| Formula | Symmetry | Case | Method | Remark | Substitution energy [eV] |
|---|---|---|---|---|---|
| TiNbWCo9 | Amm2 | Ir substituting for Co (next to 8 Co, 2 Nb and 2 W), 1 in 18 | r2SCAN | - | -0.6 |
| Zr3TiWSi3 | P-6c2 | Sc substituting for Ti, 1 in 4 | HSE06 | - | 0.5 |
| In3Ga2AlAs6 | Pmm2 | Zn substituting for Ga, 1 in 4 | r²SCAN+SOC | doubtful | 0.7 |
| BaHf₃N₄ | P6₃/mmc | P on the N site (3-fold site), 1 out of 24 | PBEsol | - | 2.3 |